When the reaction Mo(C2H5)F2* → MoF2* + C2H5* on Mo(110) is calculated with harmonic transition-state theory on rev-vdW-DF2 (remark: this method missed its lab check on barriers), the log₁₀ of the forward rate constant kf (s⁻¹) at 200 °C is 9.0, the log₁₀ of the forward rate constant kf (s⁻¹) at 300 °C is 9.6, the log₁₀ of the forward rate constant kf (s⁻¹) at 400 °C is 10.1 and the log10(k_rev/s⁻¹) at 300 °C, per site at unit coverages is 4.0. When CHCHCHC(CH)CHC* → CCHCHC(CH)CHC* + H* on Ru(0001) is calculated with harmonic transition-state theory on r2SCAN+rVV10//rev-vdW-DF2 (remark: the same calculation in rev-vdW-DF2 missed its lab check on barriers), the log₁₀ of the forward rate constant kf (s⁻¹) at 200 °C is 11.5, the log₁₀ of the forward rate constant kf (s⁻¹) at 300 °C is 11.8, the log₁₀ of the forward rate constant kf (s⁻¹) at 400 °C is 12.1 and the log10(k_rev/s⁻¹) at 300 °C, per site at unit coverages is 7.8.